{"formula": "Ce2Ni2Al3Si5 (cerium nickel aluminum silicide)", "sg": "Cm", "xc": "DFT (r2SCAN)", "mass per unit volume [g/cm^3]": 5.227, "average nearest-neighbor distance ⟨dNN⟩ [Å]": 2.493, "unit-cell parameter a [Å]": 15.88, "unit-cell parameter b [Å]": 3.900, "unit-cell parameter c [Å]": 6.349, "lattice angle β of the conventional cell [deg]": 90.58}
{"formula": "CaLaAsSe", "sg": "R3m", "case": "(11-20) slab, 12.8 Å thin film", "xc": "DFT (r2SCAN)", "specific surface energy [J m-2]": 1.02}